| formula | case | functional | entropy at 298 K and 1 bar relative to the separated reactants [J/(mol K)] | total Hirshfeld charge on the first reactant's atoms [e] |
|---|---|---|---|---|
| GaF₃···CH₃C(O)OH reactant complex on the gas-phase protonolysis pathway to Ga(CH₃C(O)O)F₂ + HF | singlet | ωB97X-D3(BJ) | -164.0 | -0.23 |